DFT results

Q: What does transition-state theory on r2SCAN+rVV10 give for the reaction RuCpEt(CO)2 → Ru(C5H5)(CO)2* + Et* (RuCpEt(CO)2 = dicarbonyl(cyclopentadienyl)(ethyl)ruthenium) at a full inhibitor layer of acetic acid (bound by AcOH → C2H3O2* + ½ H2; 5.6 per nm²) on pristine TiN(100) (lateral cell area 1.78 nm², under 10 Pa of gas) (remark: not checked against measurements; an unconfirmed saddle; with estimated vibrations)?
A: The activation energy for reaction out of the adsorbed state from the Arrhenius equation at 250 °C is 2.47 eV, the log10(ν / s⁻¹) of the reaction out of the adsorbed state at 250 °C is 13.7, the log10(k/s⁻¹) from the adsorbed state at 250 °C is -10.1 and the log10 of the site-normalized forward reaction rate in s⁻¹ at 250 °C, treating the reaction as irreversible is -20.4.

Task: estimate the transition-state theory on r2SCAN+rVV10 result for the reaction Mo(NMe2)3* + H2 → MoH(NMe2)2* + HNMe2 on β-Si3N4(0001) with 6.0 OH and 6.0 NH per nm², carrying the product of O-H* + Mo(NMe2)4 → O-Mo(NMe2)3* + HNMe2 (lateral cell area 1.50 nm², under 10 Pa of gas) (remark: not checked against measurements; a bond of the adsorbed molecule is much longer than in the gas; the precursor's own reaction is doubtful; the slab has a lower form).
Answer: activation energy for reaction out of the adsorbed state from the Arrhenius equation at 250 °C 1.07 eV, log10(ν / s⁻¹) of the reaction out of the adsorbed state at 250 °C 13.5 and log10(k/s⁻¹) from the adsorbed state at 250 °C 3.2

Q: What does transition-state theory on ωB97M-V//r2SCAN+rVV10 give for the reaction O-H* + HfCl4 → O-HfCl3* + HCl at a full inhibitor layer of (dimethylamino)dimethyl(octyl)silane (bound by SiMe2(nOct)(NMe2) + H* → SiC10H23* + C2H7N; 2.8 per nm²) on amorphous SiO2 with 4.1 OH per 100 Å² of surface (lateral cell area 1.45 nm², under 10 Pa of gas) (remark: not checked against measurements; one patch of a glass that a learned potential made; the slab has a lower form; with estimated vibrations)?
A: The activation energy for reaction out of the adsorbed state from the Arrhenius equation at 250 °C is 1.78 eV, the log10(k/s⁻¹) from the adsorbed state at 250 °C is -5.6, the log kb (base 10, backward reaction, s⁻¹) at 250 °C is 11.5 and the log10 of the reactive sticking probability at 250 °C is -16.0.

Task: estimate the transition-state theory on rev-vdW-DF2//r2SCAN+rVV10 result for the reaction Hf(NMe2)4 → C8H23HfN4* + H* (by C-H scission; Hf(NMe2)4 = tetrakis(dimethylamido)hafnium) at a full inhibitor layer of 1-octanethiol (bound by OctSH → C8H17S* + ½ H2; 6.1 per nm²), less one molecule per cell, on clean tungsten (110) surface (lateral cell area 1.48 nm², under 10 Pa of gas) (remark: not checked against measurements; from a constrained structure, not a true saddle; the inhibitors move aside, over an unknown barrier; with estimated vibrations).
Answer: activation energy for reaction out of the adsorbed state from the Arrhenius equation at 250 °C 5.37 eV, log10(k/s⁻¹) from the adsorbed state at 250 °C -43.2 and log10 of the reactive sticking probability at 250 °C -58.4

Q: What does transition-state theory on ωB97M-V//r2SCAN+rVV10 give for the reaction O-H* + Hf(NMe2)4 → O-Hf(NMe2)3* + HNMe2 (Hf(NMe2)4 = tetrakis(dimethylamido)hafnium) on aminated m-HfO2(001) (3.8 μ-NH2 and 3.8 μ-OH per nm²) (lateral cell area 1.06 nm², under 10 Pa of gas) (remark: r2SCAN+rVV10 missed its lab check on sticking probabilities; a lower path may exist; crowded by its periodic images; the slab has a lower form)?
A: The activation energy for reaction out of the adsorbed state from the Arrhenius equation at 250 °C is 0.35 eV, the log10(k/s⁻¹) from the adsorbed state at 250 °C is 10.7, the log kb (base 10, backward reaction, s⁻¹) at 250 °C is 11.4 and the log10 of the reactive sticking probability at 250 °C is 0.0.

Task: estimate the transition-state theory on rev-vdW-DF2//r2SCAN+rVV10 result for the reaction MoCl5 → MoCl4* + Cl* at a full inhibitor layer of acetylacetone (enol) (bound by Hacac + OH* → C5H7O2* + H2O; 2.5 per nm²), less one molecule per cell, on disordered RuO2 layer on Ru(0001), with 3.8 OH per nm² (a model of ruthenium's native oxide) (lateral cell area 1.57 nm², under 10 Pa of gas) (remark: not checked against measurements; its electronic state is in doubt; one patch of a glass that a learned potential made; with estimated vibrations).
Answer: activation energy for reaction out of the adsorbed state from the Arrhenius equation at 400 °C 0.84 eV, log10(k/s⁻¹) from the adsorbed state at 400 °C 6.9 and log10 of the site-normalized forward reaction rate in s⁻¹ at 400 °C, treating the reaction as irreversible 4.1

Task: estimate the transition-state theory on rev-vdW-DF2//r2SCAN+rVV10 result for the reaction RuO4 → RuO3* + O* at a full inhibitor layer of 1-octanethiol (bound by OctSH → C8H17S* + ½ H2; 6.1 per nm²), less one molecule per cell, on clean copper (111) surface (lateral cell area 1.48 nm², under 10 Pa of gas) (remark: not checked against measurements; an unconfirmed saddle; its electronic state is in doubt; with estimated vibrations).
Answer: activation energy for reaction out of the adsorbed state from the Arrhenius equation at 250 °C 0.76 eV, log10(k/s⁻¹) from the adsorbed state at 250 °C 5.9, log kb (base 10, backward reaction, s⁻¹) at 250 °C 11.8 and log10 of the site-normalized forward reaction rate in s⁻¹ at 250 °C, treating the reaction as irreversible 4.2

Task: estimate the transition-state theory on r2SCAN+rVV10 result for the reaction O-H* + HfCl4 → O-HfCl3* + HCl at a full inhibitor layer of bis(dimethylamino)dimethylsilane (bound by SiMe2(NMe2)2 + H* → SiC4H12N* + C2H7N; 2.0 per nm²), less one molecule per cell, on OH-terminated a-MoO3 (4.1 OH/nm²) as a model for molybdenum native oxide (lateral cell area 1.46 nm², under 10 Pa of gas) (remark: not checked against measurements; an unconfirmed saddle; one patch of a glass that a learned potential made; with estimated vibrations).
Answer: activation energy for reaction out of the adsorbed state from the Arrhenius equation at 250 °C 0.46 eV, log10(ν / s⁻¹) of the reaction out of the adsorbed state at 250 °C 13.1, log10(k/s⁻¹) from the adsorbed state at 250 °C 8.6, log kb (base 10, backward reaction, s⁻¹) at 250 °C 12.2 and log10 of the reactive sticking probability at 250 °C 0.0

Task: estimate the transition-state theory on rev-vdW-DF2//r2SCAN+rVV10 result for the reaction O-H* + Ru(tmm)(CO)3 → O-Ru(CO)3(tmm·H)* (Ru(tmm)(CO)3 = tricarbonyl(trimethylenemethane)ruthenium) at a full inhibitor layer of (dimethylamino)trimethylsilane (bound by SiMe3(NMe2) + H* → SiC3H9* + C2H7N; 3.3 per nm²), less one molecule per cell, on Si0.5Ge0.5(100), with OH on each dimer's Si and H on its Ge, on alternate sides of the row (1.22 nm² cell, gas at 10 Pa) (remark: not checked against measurements; one random arrangement of the alloy; with estimated vibrations).
Answer: activation energy for reaction out of the adsorbed state from the Arrhenius equation at 250 °C 1.39 eV, log10(k/s⁻¹) from the adsorbed state at 250 °C -1.4, log kb (base 10, backward reaction, s⁻¹) at 250 °C 4.8 and log10 of the site-normalized forward reaction rate in s⁻¹ at 250 °C, treating the reaction as irreversible -11.4

Task: estimate the transition-state theory on HSE06-D3(BJ)//r2SCAN+rVV10 result for the reaction MoOF3* + H2 → MoHOF2* + HF on (0001) face of AlN with NH2 on three quarters of the surface aluminum atoms and NH3 on the remainder, after MoOF4 converts one N-H* site to N-MoOF3* with loss of HF (lateral cell area 1.00 nm², under 10 Pa of gas) (remark: not checked against measurements; the polar slab has an unscreened field; the precursor's own reaction is doubtful; the reference surface relaxed to a lower form).
Answer: activation energy for reaction out of the adsorbed state from the Arrhenius equation at 250 °C 1.33 eV, log10(k/s⁻¹) from the adsorbed state at 250 °C -2.6, log kb (base 10, backward reaction, s⁻¹) at 250 °C 8.8, Ea,des of the gaseous product at 250 °C (Arrhenius) 0.38 eV, log10 of the rate coefficient for desorption of the gaseous product in s⁻¹ at 250 °C 11.4 and log10 of the reactive sticking probability at 250 °C -15.7

Q: What does transition-state theory on r2SCAN+rVV10 give for the reaction MoO2Br* + H2 → MoHO2* + HBr on amorphous TiO2 with 4.1 OH nm⁻² after the reaction O-H* + MoO2Br2 → O-MoO2Br* + HBr (lateral cell area 1.46 nm², under 10 Pa of gas) (remark: not checked against measurements; one patch of a glass that a learned potential made; the precursor's own reaction is doubtful)?
A: The activation energy for reaction out of the adsorbed state from the Arrhenius equation at 250 °C is 1.16 eV, the log10(ν / s⁻¹) of the reaction out of the adsorbed state at 250 °C is 9.7, the log10(k/s⁻¹) from the adsorbed state at 250 °C is -1.4, the log kb (base 10, backward reaction, s⁻¹) at 250 °C is 9.3, the Ea,des of the gaseous product at 250 °C (Arrhenius) is 0.37 eV and the log10 of the prefactor of desorption of the gaseous product in s⁻¹ at 250 °C is 14.9.

Task: estimate the transition-state theory on rev-vdW-DF2//r2SCAN+rVV10 result for the reaction C5H4N* + H2 → pyridine + H* at a full inhibitor layer of pyridine (bound by pyridine → C5H4N* + ½ H2; 4.2 per nm²) on clean platinum (111) surface (lateral cell area 1.67 nm², under 10 Pa of gas) (remark: r2SCAN+rVV10 missed its lab check on layers' densities and losses).
Answer: activation energy for reaction out of the adsorbed state from the Arrhenius equation at 250 °C 0.43 eV, log10(k/s⁻¹) from the adsorbed state at 250 °C 6.8, log kb (base 10, backward reaction, s⁻¹) at 250 °C 7.1, Ea,des of the gaseous product at 250 °C (Arrhenius) 0.82 eV, log10 of the rate coefficient for desorption of the gaseous product in s⁻¹ at 250 °C 9.3 and log10 of the reactive sticking probability at 250 °C -6.3